* AgNi₃Ru₂ in P4/mmm: MS2 (remark: doubtful: it includes the strain energy of another functional's geometry) ΔHf 0.21 eV per atom
* AgCdCl3 in C2/m: LDA ΔHf -0.96 eV per atom